Within r2SCAN, an interstitial hydrogen atom (H$_{\mathrm{i}}$) in PuNiSi$_{3}$ [I4mm] is found to have an E$_{bind}$ (single H interstitial) of -0.75 eV, a partial atomic volume of a single added H atom of 2.8 Å^3 and a change in total magnetic moment of the cell on adding one H atom of 0.47 Bohr magnetons.
Within r2SCAN, an interstitial hydrogen atom (H$_{\mathrm{i}}$) in V$_{2}$CrB$_{6}$ [P6/mmm] is found to have an E$_{bind}$ (single H interstitial) of -2.09 eV, a partial atomic volume of a single added H atom of 2.7 Å^3 and a change in total magnetic moment of the cell on adding one H atom of -0.07 Bohr magnetons.
An interstitial hydrogen atom (H$_{\mathrm{i}}$) in LuNiB$_{4}$ [Cmmm] was studied in PBE, where its E$_{bind}$ (single H interstitial) equals -1.05 eV, its partial atomic volume of a single added H atom equals 2.4 Å^3 and its change in total magnetic moment of the cell on adding one H atom equals 0.00 Bohr magnetons.
An interstitial hydrogen atom (H$_{\mathrm{i}}$) in Ca$_{2}$LaPt [Pnma] was studied in PBE, where its E$_{bind}$ (single H interstitial) equals 0.77 eV, its partial atomic volume of a single added H atom equals -4.3 Å^3 and its change in total magnetic moment of the cell on adding one H atom equals 0.00 Bohr magnetons.
Within r2SCAN, an interstitial hydrogen atom (H$_{\mathrm{i}}$) in Sc$_{2}$Co$_{3}$Si$_{5}$ [P4/mnc] is found to have an E$_{bind}$ (single H interstitial) of -0.60 eV, a partial atomic volume of a single added H atom of 2.5 Å^3 and a change in total magnetic moment of the cell on adding one H atom of 0.11 Bohr magnetons.
Within r2SCAN, interstitial H in CaTbAl4 [F-43m] (remark: 4f moments left out) is found to have an E$_{bind}$ (single H interstitial) of -0.07 eV, a partial atomic volume of a single added H atom of 2.9 Å^3 and a change in total magnetic moment of the cell on adding one H atom of 0.00 Bohr magnetons.
An interstitial hydrogen atom (H$_{\mathrm{i}}$) in Tm$_{3}$Y$_{2}$Pd$_{2}$Tl [I$\bar{4}$2m] was studied in r2SCAN (remark: 4f moments left out), where its E$_{bind}$ (single H interstitial) equals 1.25 eV, its partial atomic volume of a single added H atom equals -0.1 Å^3 and its change in total magnetic moment of the cell on adding one H atom equals -1.33 Bohr magnetons.
Within r2SCAN, an interstitial hydrogen atom (H$_{\mathrm{i}}$) in Y$_{5}$Ni$_{2}$Sn [I4/mcm] is found to have an E$_{bind}$ (single H interstitial) of 1.18 eV, a partial atomic volume of a single added H atom of -0.3 Å^3 and a change in total magnetic moment of the cell on adding one H atom of -0.73 Bohr magnetons.
Within r2SCAN, an interstitial hydrogen atom (H$_{\mathrm{i}}$) in LuIrSi$_{3}$ [I4mm] is found to have an E$_{bind}$ (single H interstitial) of -0.74 eV, a partial atomic volume of a single added H atom of 4.8 Å^3 and a change in total magnetic moment of the cell on adding one H atom of 0.00 Bohr magnetons.
Within r2SCAN, an interstitial hydrogen atom (H$_{\mathrm{i}}$) in Th$_{4}$CuAl$_{7}$ [Fmm2] is found to have an E$_{bind}$ (single H interstitial) of 0.69 eV, a partial atomic volume of a single added H atom of 0.1 Å^3 and a change in total magnetic moment of the cell on adding one H atom of 0.00 Bohr magnetons.
Interstitial H in BaNi2Al9 [P6/mmm] was studied in r2SCAN, where its E$_{bind}$ (single H interstitial) equals -0.37 eV, its partial atomic volume of a single added H atom equals 3.4 Å^3 and its change in total magnetic moment of the cell on adding one H atom equals 0.00 Bohr magnetons.
An interstitial hydrogen atom (H$_{\mathrm{i}}$) in Sc$_{2}$Zr$_{3}$Pt$_{3}$ [Cmcm] was studied in r2SCAN, where its E$_{bind}$ (single H interstitial) equals 0.97 eV, its partial atomic volume of a single added H atom equals 0.0 Å^3 and its change in total magnetic moment of the cell on adding one H atom equals 0.00 Bohr magnetons.
An interstitial hydrogen atom (H$_{\mathrm{i}}$) in Y$_{2}$ZrNi$_{2}$ [R$\bar{3}$] was studied in r2SCAN, where its E$_{bind}$ (single H interstitial) equals 1.06 eV, its partial atomic volume of a single added H atom equals -1.7 Å^3 and its change in total magnetic moment of the cell on adding one H atom equals 0.00 Bohr magnetons.
An interstitial hydrogen atom (H$_{\mathrm{i}}$) in Pd$_{5}$Ga$_{7}$ [R$\bar{3}$m] was studied in r2SCAN, where its E$_{bind}$ (single H interstitial) equals -0.94 eV, its partial atomic volume of a single added H atom equals 5.3 Å^3 and its change in total magnetic moment of the cell on adding one H atom equals 0.00 Bohr magnetons.
Within r2SCAN, an interstitial hydrogen atom (H$_{\mathrm{i}}$) in ThRh$_{2}$B$_{2}$C [I4/mmm] is found to have an E$_{bind}$ (single H interstitial) of -0.84 eV, a partial atomic volume of a single added H atom of 2.8 Å^3 and a change in total magnetic moment of the cell on adding one H atom of 0.00 Bohr magnetons.
Within r2SCAN, a H_i center in LaScCu4 intermetallic [#191] is found to have an E$_{bind}$ (single H interstitial) of 0.36 eV, a partial atomic volume of a single added H atom of 3.0 Å^3 and a change in total magnetic moment of the cell on adding one H atom of 0.00 Bohr magnetons.
An interstitial hydrogen atom (H$_{\mathrm{i}}$) in Pr$_{6}$Pd$_{13}$Zn$_{4}$ [Im$\bar{3}$m] was studied in r2SCAN (remark: 4f moments left out), where its E$_{bind}$ (single H interstitial) equals 0.23 eV, its partial atomic volume of a single added H atom equals 1.9 Å^3 and its change in total magnetic moment of the cell on adding one H atom equals 0.00 Bohr magnetons.
Interstitial H in CaMgPd [Pnma] was studied in r2SCAN, where its E$_{bind}$ (single H interstitial) equals 0.16 eV, its partial atomic volume of a single added H atom equals 2.1 Å^3 and its change in total magnetic moment of the cell on adding one H atom equals 0.00 Bohr magnetons.
An interstitial hydrogen atom (H$_{\mathrm{i}}$) in Lu$_{2}$YPt [Pnma] was studied in BEEF-vdW, where its E$_{bind}$ (single H interstitial) equals 0.73 eV, its partial atomic volume of a single added H atom equals 3.6 Å^3 and its change in total magnetic moment of the cell on adding one H atom equals 0.00 Bohr magnetons.
Within r2SCAN, interstitial H in CaLaNi3 [Aem2] is found to have an E$_{bind}$ (single H interstitial) of 0.47 eV, a partial atomic volume of a single added H atom of 3.2 Å^3 and a change in total magnetic moment of the cell on adding one H atom of 0.00 Bohr magnetons.
An interstitial hydrogen atom (H$_{\mathrm{i}}$) in TmPtSn [P$\bar{6}$2m] was studied in r2SCAN (remark: 4f moments left out), where its E$_{bind}$ (single H interstitial) equals 0.45 eV, its partial atomic volume of a single added H atom equals 2.0 Å^3 and its change in total magnetic moment of the cell on adding one H atom equals 0.00 Bohr magnetons.
Within r2SCAN, an interstitial hydrogen atom (H$_{\mathrm{i}}$) in ThPt$_{2}$Si$_{2}$ [P4/nmm] is found to have an E$_{bind}$ (single H interstitial) of -0.41 eV, a partial atomic volume of a single added H atom of 3.1 Å^3 and a change in total magnetic moment of the cell on adding one H atom of 0.00 Bohr magnetons.
A H_i center in dysprosium nickel boride (DyNi12B6) [#166] was studied in r2SCAN (remark: 4f moments left out), where its E$_{bind}$ (single H interstitial) equals -0.05 eV, its partial atomic volume of a single added H atom equals 2.4 Å^3 and its change in total magnetic moment of the cell on adding one H atom equals 0.00 Bohr magnetons.
Within r2SCAN, an interstitial hydrogen atom (H$_{\mathrm{i}}$) in tungsten aluminum boride (WAlB) [Cmcm] is found to have an E$_{bind}$ (single H interstitial) of -1.31 eV, a partial atomic volume of a single added H atom of 2.9 Å^3 and a change in total magnetic moment of the cell on adding one H atom of 0.00 Bohr magnetons.
Within r2SCAN, interstitial H in half-Heusler ErNiSb [F-43m] (remark: 4f moments left out) is found to have an E$_{bind}$ (single H interstitial) of -0.90 eV and a change in total magnetic moment of the cell on adding one H atom of 0.00 Bohr magnetons.
Within r2SCAN, an interstitial hydrogen atom (H$_{\mathrm{i}}$) in ScCu$_{2}$GeSi [I4mm] is found to have an E$_{bind}$ (single H interstitial) of -0.96 eV, a partial atomic volume of a single added H atom of 2.8 Å^3 and a change in total magnetic moment of the cell on adding one H atom of 0.00 Bohr magnetons.
Within r2SCAN, an interstitial hydrogen atom (H$_{\mathrm{i}}$) in Dy$_{2}$Ir$_{3}$Ge$_{5}$ [Ibam] (remark: 4f moments left out) is found to have an E$_{bind}$ (single H interstitial) of -0.24 eV, a partial atomic volume of a single added H atom of 3.2 Å^3 and a change in total magnetic moment of the cell on adding one H atom of 0.00 Bohr magnetons.
An interstitial hydrogen atom (H$_{\mathrm{i}}$) in ordered TcAlGe$_{0.5}$Si$_{0.5}$ [P4mm] was studied in r2SCAN, where its E$_{bind}$ (single H interstitial) equals -1.10 eV, its partial atomic volume of a single added H atom equals 3.3 Å^3 and its change in total magnetic moment of the cell on adding one H atom equals 0.00 Bohr magnetons.
Within r2SCAN, an interstitial hydrogen atom (H$_{\mathrm{i}}$) in C15b LaMgNi$_{4}$ is found to have an E$_{bind}$ (single H interstitial) of 0.43 eV, a partial atomic volume of a single added H atom of 4.5 Å^3 and a change in total magnetic moment of the cell on adding one H atom of -0.71 Bohr magnetons.
An interstitial hydrogen atom (H$_{\mathrm{i}}$) in CaThNi$_{4}$ [P6/mmm] was studied in r2SCAN, where its E$_{bind}$ (single H interstitial) equals 0.16 eV, its partial atomic volume of a single added H atom equals -1.1 Å^3 and its change in total magnetic moment of the cell on adding one H atom equals 0.00 Bohr magnetons.
Within r2SCAN, an interstitial hydrogen atom (H$_{\mathrm{i}}$) in SrAl$_{3}$ [Cmcm] is found to have an E$_{bind}$ (single H interstitial) of 0.37 eV, a partial atomic volume of a single added H atom of -0.4 Å^3 and a change in total magnetic moment of the cell on adding one H atom of 0.00 Bohr magnetons.
Within r2SCAN, interstitial H in LaRh4B4 [P42/n] is found to have an E$_{bind}$ (single H interstitial) of -0.59 eV, a partial atomic volume of a single added H atom of 2.6 Å^3 and a change in total magnetic moment of the cell on adding one H atom of 0.00 Bohr magnetons.